Simulation summary

Within HSE06-D3(BJ)//r2SCAN+rVV10, the etch step (*Ge)(*GeH)GeF2 → the surface without it + GeF2(g) (GeF2 leaving; once the site has reacted with 1 HF) on H-Ge(110) surface with each top Ge atom singly terminated (A_cell = 1.36 nm²) (remark: its k-points omit Γ, so the gap may be too wide) is found to have a position of the slab's lowest empty electronic level after the step and loss of any gaseous product (vacuum level set to zero) of -3.42 eV.

Within ωB97M-V/SMD//B3LYP-D4, the second transition state in the aqueous cleavage of the Si-H bond of Si(SiH3)2F-H (a cluster model of silicon) by water (helped by NH3) (3 further explicit waters, etchant at 1 mol/L, associative path; at this point: Si-H breaks and H transfer) is found to have a Wiberg bond order (WBO) of the silicon–hydrogen bond to the leaving group of 0.24, an intrinsic atomic orbital partial charge on the central silicon atom of 1.03 e and an IAO charge q(H) of the leaving atom of -0.28 e.

Within optB86b-vdW on r2SCAN geometries, Au solute in cubic RuTi intermetallic (Pm-3m) (rich limits from the elemental reference phases or the onset of spontaneous vacancy formation, neglecting secondary compound phases) (remark: the same calculation in r2SCAN missed its lab check; this route is in doubt) is found to have a Q (V_Ru mechanism, equilibrium, Ru-rich, from the most stable site) of 7.29 eV and an equilibrium activation energy for diffusion by the Ru vacancy mechanism, relative to its most stable site (Ti-rich limit) of 4.81 eV.

A gain peak (mostly the O-H stretch of OH bonded to Hf and Ru) in the infrared difference spectrum (after less before, reacting groups only, field normal to the surface, 20 cm-1 line width) of the step O-H* + Ru(EtCp)(dmpd) → O-Ru(EtCp)* + Hdmpd (dmpd = 2,4-dimethylpentadienyl) on hydroxylated m-HfO2(-111) with 2.3 terminal and 2.3 bridging OH groups per nm² (1.3 nm² per periodic cell) was studied in r2SCAN+rVV10 (remark: such values missed their lab check in r2SCAN+rVV10; the product may have lower forms), where its harmonic frequency equals 3833 cm-1.